Computed values

formula & space group & case & functional & result \\
\hline
Cu3Ir8Si8Ta5Ti3 & Amm2 & (100) facet & r2SCAN meta-GGA & surface energy 2.25 J/m2 \\
AgF4Li & Cmc21 & (110) facet & HSE06, as a correction to r2SCAN+rVV10 & HSE06 ionization potential 10.30 eV; HSE06 electron affinity of the most stable surface 6.82 eV \\
Ba4LaO8Sr3 & I4/mmm & - & r2SCAN+rVV10 & formation enthalpy -2.88 eV per atom \\
BCTi2 & P21/m & - & r2SCAN meta-GGA & formation enthalpy -0.95 eV per atom \\
ReSi6W2 & C2/m & - & r2SCAN meta-GGA & B0 237 GPa \\
ordered ZnSe0.25S0.75 & P3m1 & - & r2SCAN+rVV10 & magnetization M 0.00 μB/atom \\
As3Fe & C2/c & - & r2SCAN meta-GGA & average volume per atom 17.2 A^3/atom \\
TiB2 & I41/amd & (110) surface & DFT (PBEsol) & surface energy 3.69 J/m2 \\
SiTc2 & I4/mmm & (102) facet & r2SCAN meta-GGA & work function φ 4.79 eV \\
F6PdSn & R-3 & - & HSE06 hybrid DFT & computed minimum direct band gap 4.25 eV \\
AsAu12 & R-3 & (4-3-11) facet, slab: large & BEEF-vdW, on RPBE's structures & adsorption energy ΔE_ads of HCOO calculated with the BEEF-vdW functional -0.27 eV \\
Ag3NaO24Ru2S6 & C2/m & - & r2SCAN meta-GGA & average volume per atom 13.0 A^3/atom \\
Co8Ge8Li3Ti3V5 & R3m & - & r2SCAN meta-GGA & formation enthalpy -0.43 eV per atom \\
F5KMo2O4 & Pnma & (010) facet & r2SCAN+rVV10 & semilocal EA 5.73 eV; IE (semilocal DFT) 9.26 eV \\
Li2CaMgAl2N4 & P21/c & - & DD-r2SCANH & computed band gap 4.85 eV \\
Ca6Mo5O24V & P-1 & (001) facet, on: anion & r2SCAN+U & anion-site hydrogen adsorption energy ΔE_ads -2.75 eV \\